Crystal; Case; Theory; Remark; Result
a free-standing (100) film of 6 cation layers cut from rutile (P42/mnm) TiO2; 2×2 cell, with 1 × (3 O replaced by 2 N) on each face per 54 Å² cell; r²SCAN+rVV10; not checked against measurements; "average N–cation bond length for N coordinated by 3 cations in the film interior 1.90 Å; average Bader charge of N coordinated by 3 cations in the film interior -1.38 e"
unsupported w-GaN(0001) film (P6_3mc, 6 cation layers); 2×2 slab model with a 35 Å² cross section, Cl⁻/H⁺ added to the positive/negative side, 1 per side; r²SCAN+rVV10; "not checked against measurements; without spin, though a triplet is lower in r2SCAN+rVV10; it may have no barrier to the lower form; only metastable"; "mean M–(μ_3-N) bond distance on the face with negative bound charge 1.87 Å; mean QTAIM charge of N coordinated by 3 cations at the negative-polarization surface -1.45 e; mean metal–NH distance for NH bonded to 3 metal atoms at the negative polar face 1.95 Å; mean net charge from Bader analysis of NH with 3 cation neighbours on the polarisation's negative face -1.06 e"